DFT (r2SCAN) gives the Ba1 Mg1 O2 (001) surface in Pnma (12.0 Å film) a surface formation energy of 0.91 J m-2. rVV10 predicts that a neutral C monovacancy in C1 I2 Y2 in P-3m1 (45-atom cell) (remark: doubtful) has a total spin moment m_s of the cell of 0.485 Bohr magnetons and a maximum spin magnetic moment on a single atom of 0.015 Bohr magnetons. DFT (r2SCAN) gives Mg3Cd2HgTe6 in Cm an E_f of -0.74 eV per atom. optB88-vdW gives the barium iridium trioxide (10-10) surface in P6₃mc (9.9 Å film) (remark: doubtful: it includes the strain energy of another functional's geometry) a surface formation energy of 0.83 J m-2. hybrid DFT (HSE06) gives a Cl-for-S substitution in silver(II) sulphate in P-1 (1 in 6) (remark: doubtful: it includes the strain energy of another functional's geometry) an energy of substitution of 5.96 eV. DFT (PBEsol) gives the Cu1 In1 Ni2 (100) surface in I-4m2 (3.7 Å film) an E_vac − E_F of 4.37 eV. r2SCAN+D3(BJ) predicts that an atomically thin sheet of mercury(II) selenide in Pnma (2 layers) has a m_e* of 0.20 m0. DFT (PBEsol) predicts that MgZrPdCu in F-43m has a computed bandgap energy of 0.00 eV. DFT (r2SCAN) gives a Hg-for-Ga substitution (6-fold site) in Ga3 K1 in F222 (1 in 18) an energy of substitution of 0.32 eV. DFT (r2SCAN) predicts that the (100) surface of KCaAs in P4/nmm (12.7 Å film) has an electron affinity χ of 2.22 eV. r2SCAN+rVV10 predicts that the Co1 Fe5 Ni4 (101) surface in P4/m (8.9 Å film) has a net magnetization of 1.96 μ_B/atom. DFT (r2SCAN) predicts that a neutral Sb monovacancy in Bi1 Pt2 Sb1 in P-6m2 (32-atom cell) has an electronic density of states near the Fermi level (within about 0.4 eV) of 0.468 states/eV per atom. hybrid DFT (HSE06) predicts that a neutral In monovacancy (next to 2 N) in As1 Ga2 In2 N3 in Cm (32-atom cell) has an electronic density of states near the Fermi level (within about 0.4 eV) of 0.031 states/eV per atom. PBEsol+U predicts that the (010) surface of NiSiSe in Pca21 (11.4 Å film) (remark: doubtful: it includes the strain energy of another functional's geometry) has a surface formation energy of 0.67 J m-2. OFR2 predicts that ordered Sn₀.₀₆₂₅Ge₀.₉₃₇₅ in P-42m has an electronic density of states near the Fermi level (within about 0.4 eV) of 0.040 states/eV per atom. r2SCAN+D3(BJ) gives ordered GaSe₀.₂₅S₀.₇₅ in Cm a volume per atom of 22.3 A^3/atom. r2SCAN+D3(BJ) gives ordered W₀.₈Mo₀.₂S₂ in R3m a lattice parameter a of 3.170 Å and a unit-cell edge length c of 92.77 Å. r2SCAN+D3(BJ) gives Mo2S2SeTe in C2/m an E_f of -0.78 eV per atom. DFT (r2SCAN) predicts that Au1 In2 Mg2 Pd1 Zr2 in P-4m2 has a computed bandgap energy of 0.00 eV. vdW-DF-C09 predicts that the orthorhombic KCNS (010) surface (13.1 Å film) has an electron affinity χ of 1.66 eV. sX-LDA gives the Cd2 Hg1 S2 Te1 (100) surface in I-4m2 (4.3 Å film) an electron affinity χ of 4.15 eV. DFT (PBEsol) gives Ca1 Ga2 Sn1 in Pnma a volume per atom of 22.9 A^3/atom. DFT (r2SCAN) predicts that a neutral As-on-P antisite (site 1 of 3) in Nb4AsP3 in Pc (32-atom cell) has an average nearest-neighbor outward relaxation at the defect site of 0.041 Å and a greatest distance moved by any host atom of 0.045 Å. hybrid DFT (HSE06) gives the (100) surface of Zr2TiO6 in P42/mnm (4.8 Å film) an electron affinity χ of 3.34 eV. optB88-vdW predicts that a Ga-for-Ge substitution (site 3 of 3) in Ge3 Se2 Sn3 Te4 in P1 (1 in 6) has a computed width of the largest electronic gap close to E_F of 0.376 eV and a computed E_gap (HOMO-LUMO) of 0.000 eV. DFT (PBEsol) predicts that Co1 Ni1 Zr2 in P2₁/m has a softest optical mode frequency at q = 0 (negative if unstable) of 91.88 cm-1. DFT (r2SCAN) gives the La2 O6 U1 (11-20) surface in P-3m1 (7.8 Å film) an electron affinity χ of 2.96 eV. HISS predicts that the Al1 Au5 Mg4 (101) surface in P4/mmm (12.7 Å film) has a computed bandgap energy of 0.00 eV. MACE-MPA-0 (machine-learned potential) predicts that Pd substituting for Ir in HfIrCu4 in F-43m (1 in 4) has an energy of substitution of -0.25 eV. hybrid DFT (HSE06) predicts that a neutral F vacancy (site 1 of 3) in CsSnF3 in Pnma (40-atom cell) has a computed width of the largest electronic gap close to E_F of 2.724 eV, a computed E_gap (HOMO-LUMO) of 0.657 eV, a total spin moment m_s of the cell of 1 Bohr magnetons and a maximum spin magnetic moment on a single atom of 0.046 Bohr magnetons. GW (G0W0@r2SCAN) predicts that the Al1 As1 In1 Sb1 (11-20) surface in P3m1 (8.6 Å film) has a computed bandgap energy of 2.30 eV. r2SCAN+SOC predicts that neutral Al on the Ge site in Al6 Co1 Ge2 in P31m (27-atom cell, from the pure elements) (remark: doubtful) has an E_form of 0.22 eV.